When GdNiAl2 in Cmcm is calculated with DFT (r2SCAN), the ΔEf is -0.6 eV/atom.

We ran DFT (r2SCAN) on Tl2Te2O5 in P21/c and found that its r2SCAN band gap without spin-orbit coupling is 2.86 eV.

When RaPb2(CO3)2F2 in R-3m, #166 is calculated with r2SCAN+rVV10 shifted to the HSE06 gap, the refractive index n (λ → ∞) is 1.91, the electronic part of the relative permittivity (εel) is 3.65, the refractive index n (λ = 589 nm) is 1.95, the long-wavelength birefringence is 0.178, the double refraction for 589 nm light is 0.197 and the Abbe number Vd is 32.

When Pd2HfF8 in C2/m is calculated with DFT (r2SCAN), the net magnetization is 0.0 μB/atom.

When Ba3CrHf2O9 in C2/m, #12 is calculated with r2SCAN+U, the energy separation to the next valence band of the same spin is 0.01 eV.

We ran r2SCAN+rVV10 on cupric telluride in P4/nmm, #129 and found that its ε2 at 0.5 eV excluding the intraband (Drude) term is 30, its ε2 at 0.75 eV excluding the intraband (Drude) term is 20, its ε2 at 1 eV excluding the intraband (Drude) term is 22, its ε2 at 1.25 eV excluding the intraband (Drude) term is 17, its ε2 at 1.5 eV excluding the intraband (Drude) term is 12 and its ε2 at 2 eV excluding the intraband (Drude) term is 3.7.

We ran DFT (r2SCAN) on Cu3O2(BO3) in P21/c, #14 and found that its modulus of rigidity is 46.1 GPa, its elastic modulus is 117 GPa, its Poisson coefficient is 0.27, its calculated density is 5.20 g/cc, its bulk modulus is 63.6 GPa and its universal anisotropy is 4.5.

We ran r2SCAN+rVV10 shifted to the HSE06 gap on C17H18O5 in C2, #5 and found that its direct-transition absorption onset at α = 1 × 10⁴ cm⁻¹ is 3.70 eV, its calculated onset–gap separation (E_onset − E_gap) is 0.01 eV, its direct-transition absorption onset at α = 10 × 10⁴ cm⁻¹ is 3.70 eV, its direct contribution to the absorption coefficient at 589 nm is 0.00 per μm and its maximum theoretical PV efficiency for a 0.5-micrometer-thick absorber (direct absorption only) is 0.5 %.

We ran DFT (r2SCAN) on SrP3 in C2/m, #12 and found that its reflectivity at 450 nm is 37 %, its reflectivity at 550 nm is 35 %, its reflectivity at 633 nm is 34 % and its reflectivity at 650 nm is 34 %.

When MgCdS2 in C2/m, #12 is calculated with DFT (r2SCAN), the pressure coefficient of the band gap dE_g/dP is 5.5 meV/GPa, the calculated band gap volume deformation potential is -0.44 eV, the calculated logarithmic volume derivative of the minimum direct bandgap is -1.03 eV and the bulk modulus is 80.5 GPa.

When PbMgF6 in R-3, #148 is calculated with DFT (r2SCAN), the F-site Vzz is 14.4 ×10²¹ V/m² and the EFG asymmetry parameter η at the F site is 0.15.

When AuF2 in Immm is calculated with r2SCAN+rVV10, the incompressibility is 42 GPa.

When cesium trifluorozincate in P63/mmc, #194 is calculated with r2SCAN shifted to the HSE06 gap, the RI at 589 nm (polarization ⊥ c) is 1.50 and the c-axis refractive index at 589 nm is 1.51.

When CoRuIr2 in I4/mmm, #139 is calculated with DFT (r2SCAN), the ΔEf is 0.0 eV/atom.

We ran DFT (r2SCAN) on Ti6PdGe in Pm-3 and found that its absorption cross section per unit volume of a small sphere in water from 400 to 700 nm is 18 μm²/μm³ and its absorption cross section per unit volume of a small sphere in water from 700 to 1350 nm is 2.9 μm²/μm³.

We ran DFT (r2SCAN) on Pd2Pt8Al in Immm, #71 and found that its ε′(633 nm) is -19 and its imaginary part of the dielectric function at 633 nm is 25.

When LaNi2Ge in R-3m is calculated with DFT (r2SCAN), the C11 is 183 GPa, the C12 is 68.1 GPa, the C13 is 69.1 GPa, the C33 is 144 GPa, the C44 is 11.9 GPa and the C14 is -11.3 GPa.

When CsPuHCl6 in P1, #1 is calculated with r2SCAN+U, the Cs-site Vzz is 2.66 ×10²¹ V/m², the EFG asymmetry parameter η at the Cs site is 0.37, the magnitude of CQ(Cs) is 0.221 MHz, the maximum cesium nuclear quadrupole resonance (NQR) frequency is 0.047 MHz, the H-site Vzz is 1.46 ×10²¹ V/m² and the EFG asymmetry parameter η at the H site is 0.04.

We ran DFT (r2SCAN) on Sr2MnCrN4 in Pmmn, #59 and found that its Sr-site Vzz is 10.3 ×10²¹ V/m², its EFG asymmetry parameter η at the Sr site is 0.41, its magnitude of CQ(Sr) is 76.3 MHz, its maximum strontium nuclear quadrupole resonance (NQR) frequency is 12.5 MHz, its Mn-site Vzz is -3.23 ×10²¹ V/m² and its EFG asymmetry parameter η at the Mn site is 0.04.

When Sc6RhO12 in R-3, #148 is calculated with DFT (r2SCAN), the modulus of rigidity is 68.1 GPa, the elastic modulus is 181 GPa, the Poisson coefficient is 0.33, the calculated density is 4.39 g/cc, the bulk modulus is 174 GPa and the universal anisotropy is 1.1.

We ran DFT (r2SCAN) on CaLa4Y3S8 in R-3m and found that its mean Bader atomic volume of calcium is 12.9 Å^3, its mean Bader atomic volume of lanthanum is 22.9 Å^3, its mean Bader atomic volume of yttrium is 15.4 Å^3 and its mean Bader atomic volume of sulfur is 28.0 Å^3.

When Ra2SrBi2 in Cmc21 is calculated with r2SCAN+rVV10, the ΔEf is -1.1 eV/atom.

We ran DFT (r2SCAN) on epsilon-NiIn in P6/mmm, #191 and found that its mean Bader atomic volume of nickel is 13.8 Å^3 and its mean Bader atomic volume of indium is 20.2 Å^3.

We ran DFT (r2SCAN) on SmTiGe in I4/mmm, #139 and found that its net magnetisation without the 4f contribution is 1.96 μB per formula unit, its magnetization excluding 4f moments is 0.34 T and its percentage spin polarisation at EF without 4f moments is 31.

When K2AgLaCl6 in P21/c, #14 is calculated with r2SCAN+rVV10, the VBM-referenced center of mass of the occupied La 4f partial DOS is -1.80 eV, the Cl 3p orbital occupancy per atom is 5.6 and the VBM-referenced center of mass of the occupied Cl 3p partial DOS is -2.26 eV.

When C6H17Cl3GeO2P2 in P-1, #2 is calculated with r2SCAN+rVV10, the effective mass of electrons at an angle of 7° to the crystallographic a axis is 3.0 m_0, the electron effective mass along a direction 22° from [1−1−1] is 14 m_0 and the electron effective mass along a direction 17° from [01−1] is 30 m_0.

When CaLa2Cu2Al7 in R-3m, #166 is calculated with DFT (r2SCAN), the magnitude of CQ(La) is 15.7 MHz, the maximum lanthanum nuclear quadrupole resonance (NQR) frequency is 3.35 MHz, the Cu-site Vzz is -1.16 ×10²¹ V/m², the EFG asymmetry parameter η at the Cu site is 0.00, the magnitude of CQ(Cu) is 6.16 MHz and the maximum copper nuclear quadrupole resonance (NQR) frequency is 3.08 MHz.

When KBaAmO4 in I4mm, #107 is calculated with DFT (r2SCAN), the ab-plane effective electron mass is 4.5 m_0.

When CsNiNbO2F4 in C2, #5 is calculated with r2SCAN+U, the Ni-site Vzz is 5.39 ×10²¹ V/m², the EFG asymmetry parameter η at the Ni site is 0.05, the magnitude of CQ(Ni) is 21.1 MHz, the maximum nickel nuclear quadrupole resonance (NQR) frequency is 10.6 MHz, the Nb-site Vzz is 13.7 ×10²¹ V/m² and the EFG asymmetry parameter η at the Nb site is 0.68.

When K3Pb2US6 in C2/m, #12 is calculated with r2SCAN+rVV10, the V/N is 27 Å³ per atom.

When Y6Rh2Sn in Immm is calculated with DFT (r2SCAN), the reflectivity at 450 nm is 48 %, the reflectivity at 550 nm is 52 %, the reflectivity at 633 nm is 51 % and the reflectivity at 650 nm is 51 %.

We ran DFT (r2SCAN) on YAgF4 in I41/amd, #141 and found that its ab-plane effective electron mass is 0.55 m_0 and its effective mass of electrons along the crystallographic c axis is 0.64 m_0.